Computed values

formula & symmetry & method & remark & theoretical band gap [eV] & expt. \\
\hline
orthorhombic KInOS & No. 24 & r2SCAN & - & 2.33 & - \\
hexagonal MgZrSe2 & No. 194 & HSE06 & - & 0.67 & - \\
Mo2SiP & P-6m2 & r2SCAN & - & 0.00 & - \\
tetragonal La3Ag & No. 123 & r2SCAN+rVV10 & - & 0.00 & - \\
tetragonal Li6Zn3Ge3O4N4F4 & No. 82 & HSE06 & - & 4.04 & - \\
1T-germanium disulfide & - & G0W0 with spin-orbit coupling & - & 1.51 & GeS2 (amorphous): optical gap = 3.15 eV \\
monoclinic RuAs4 & No. 14 & r2SCAN+rVV10 & - & 0.27 & - \\
monoclinic Na4SnGeBr2Cl6 & No. 6 & G0W0 with spin-orbit coupling & - & 4.63 & - \\
hexagonal Zn7O6S & No. 173 & an optimally tuned hybrid with spin-orbit coupling & - & 3.57 & - \\
hexagonal MoTc2C2 & No. 187 & r2SCAN & - & 0.00 & - \\
monoclinic CsGa3Se5 & No. 14 & HSE06 & - & 3.02 & - \\
orthorhombic Ga2Al6P6S3 & No. 36 & r2SCANh & - & 3.08 & - \\
tetragonal CeCmO4 & No. 129 & HSE06 & - & 0.00 & - \\
orthorhombic yttrium borate & No. 19 & HSE06+D3 & - & 7.10 & - \\
Nb2CH2 & Fdd2 & r2SCAN & - & 0.00 & - \\
orthorhombic ScTaB4 & No. 71 & r2SCAN & - & 0.00 & - \\
triclinic potassium pentavanadate & No. 2 & HSE06 & - & 3.72 & - \\
orthorhombic GeSi3C4 & No. 26 & HSE06 & - & 3.12 & - \\
rhombohedral PbGeTeSe & No. 160 & HSE06 & - & 0.98 & - \\
tolbachite (CuCl2) & C2/m & r2SCAN & - & 1.19 & - \\
TiSnO4 & P-421m & HSE06 & - & 3.53 & - \\
monoclinic SnONH & No. 11 & HSE06+D3 & - & 3.29 & - \\
triclinic Cs4Te2Se3S & No. 1 & DD-RSH-CAM with spin-orbit coupling & - & 2.21 & - \\
monoclinic RbVCl6 & No. 15 & r2SCAN+rVV10 & - & 1.06 & - \\
trigonal CuPS & No. 144 & r2SCAN+rVV10 & - & 0.88 & - \\
rhombohedral InSbS3 & No. 166 & r2SCAN+rVV10 & - & 0.07 & - \\
cubic Mg6PN3 & No. 206 & TASK & - & 1.59 & - \\
tetragonal Ca5IBr4F5 & No. 85 & HSE06 & - & 6.17 & - \\
trigonal Tm15H4O15F11 & No. 156 & r2SCAN & 4f levels left out & 3.27 & - \\
tetragonal Be3SiAs2Te2 & No. 115 & HSE06 & - & 1.45 & - \\
trigonal BaZn2P2 & No. 164 & DD-r2SCANH with spin-orbit coupling & - & 1.27 & - \\
tetragonal Y2Sn2O5S2 & No. 139 & HSE06 & - & 1.99 & - \\